Calculations on Ta3IrB6 in #25 with PBE yield a total magnetic moment per atom of 0.0 μB/atom.
With r2SCAN, we obtain for ErMoO4 in #129 (remark: 4f moments left out) a total magnetic moment per atom of 0.0 μB/atom.
With r2SCAN, we obtain for NaCu3S3 in #162 a total magnetic moment per atom of 0.0 μB/atom.
Calculations on La5Al8 in #160 with r2SCAN yield a total magnetic moment per atom of 0.0 μB/atom.